Simulation summary

When the (100) surface of BeCd$_4$Te$_5$ (space group Imm2) (6.7 Å film) is calculated with HSE06, the theoretical smallest direct gap is 2.419 eV.